Computed values

compound; case; method; remark; standard free energy change ΔG° at 25 °C [kJ/mol]
aqueous conversion of [CoCl4(OH)]²⁻ (trigonal bipyramidal, quintet) to [CoCl4(OH)(H2O)]²⁻ (octahedral, singlet); H₂O(l) used to balance the equation; r2SCAN-D4/SMD//B3LYP-D4 with no outer waters; not checked against measurements; 42.9
aqueous conversion of [Cu(C5H7O2)(OH)]⁻ (T-shaped, singlet, ligand bound by 2 carbonyl O) to [Cu(C5H7O2)(OH)]⁻ (linear, singlet, ligand bound by 1 C); ligand, in any protonation state: acetylacetonate; PBE0-D3(BJ)/SMD//B3LYP-D4 with no outer waters; not checked against measurements; -2.4